- orthorhombic Ta$_2$Nb$_2$VN$_5$ (space group Imm2): PET-OMAD-S (machine-learned potential) wavenumber of the lowest-lying optical phonon at the Brillouin zone centre (negative if imaginary) -136.1 cm-1
- ZnO: r2SCAN+D3(BJ)-ATM wavenumber of the lowest-lying optical phonon at the Brillouin zone centre (negative if imaginary) 91.36 cm-1
- orthorhombic LiGaAsCl (space group I2$_1$2$_1$2$_1$), +2% (010) biaxial strain: DFT-PBE (remark: doubtful) wavenumber of the lowest-lying optical phonon at the Brillouin zone centre (negative if imaginary) 44.47 cm-1
- tetragonal TlAlTe$_2$ (space group I4/mcm): PET-OMAD-S (machine-learned potential) wavenumber of the lowest-lying optical phonon at the Brillouin zone centre (negative if imaginary) 23.83 cm-1